We ran r²SCAN+rVV10 on PrH2Br [R-3m] and found that its in-plane (ab) hole effective mass is 0.20 m_0.